## TaNbN2 (P-6m2)
PBEsol results
formation energy: -1.29 eV per atom

## ordered GaAl$_{0.5}$In$_{0.5}$O$_3$ (Cm, monoclinic)
MACE-MPA-0 (machine-learned potential) results
formation energy: -2.20 eV per atom

## CdI2-type magnesium bromide, freestanding sheet, 1 monolayer
PET-OMAD-S+D3(BJ) (machine-learned potential) results
formation energy: -1.69 eV per atom

## AlCu (P$\bar{6}$m2, hexagonal)
PET-MAD-S 1.6 (machine-learned potential) results
formation energy: -0.13 eV per atom
measured: AlCu (C2/m): formation enthalpy -9.8 kcal/mol (298 K)

## Li$_4$GeO$_4$ (lithium orthogermanate) (Cmcm, orthorhombic)
SevenNet-0+D3(BJ) (machine-learned potential) results
formation energy: -2.11 eV per atom

## CsI$_3$Tl (Pm$\bar{3}$m, cubic)
PBE results
formation energy: -1.00 eV per atom

## LaLuTe$_6$ (Amm2, orthorhombic)
PBE+D3(BJ) results
formation energy: -0.98 eV per atom

## Ba$_3$Rb (P6$_3$/mmc, hexagonal)
LDA results
formation energy: 0.13 eV per atom

## ClIn$_2$Sb (P$\bar{6}$m2, hexagonal), freestanding sheet, 1 monolayer
rev-vdW-DF2 results
formation energy: -0.21 eV per atom

## C$_3$Ta$_2$Ti (P$\bar{3}$m1, trigonal)
PBEsol results
formation energy: -0.79 eV per atom

## C$_2$HfSi (P3m1, trigonal)
PBEsol results
remark: doubtful: it includes the strain energy of another functional's geometry
formation energy: -0.10 eV per atom

## B$_2$C$_2$Ir$_6$LuY (P$\bar{6}$m2, hexagonal)
RPBE results
formation energy: -0.29 eV per atom

## AlAs$_2$Br$_2$Nb (Pm, monoclinic), freestanding sheet, 1 monolayer
MS2 results
remark: doubtful: it includes the strain energy of another functional's geometry
formation energy: -0.42 eV per atom

## AgBa$_2$Cu$_2$NaO$_4$ (P$\bar{1}$, triclinic)
PBE results
formation energy: -1.42 eV per atom

## Al$_2$C$_2$HfNb$_3$ (P3m1, trigonal)
PBE results
formation energy: -0.62 eV per atom

## Al$_4$LaO$_{12}$Y$_3$ (Im$\bar{3}$m, cubic)
SevenNet-0+D3(BJ) (machine-learned potential) results
formation energy: -3.37 eV per atom